crystal; method; remark; rate per path of hopping along the step's foot (25 °C) [s⁻¹]; rate per path of hopping along the step's foot (100 °C) [s⁻¹]; rate per path of hopping along the step's foot (250 °C) [s⁻¹]; rate per path of hopping along the step's foot (400 °C) [s⁻¹]
single Mo adatom at an A step (with a square microfacet) of Cu(111); transition-state theory on RPBE with r2SCAN+rVV10's prefactor; "the same calculation in r2SCAN+rVV10 missed its lab check on barriers; the adatom is metastable, as it's lower once it enters or rearranges the surface"; 8.9e+07; 7e+08; 7.2e+09; 2.7e+10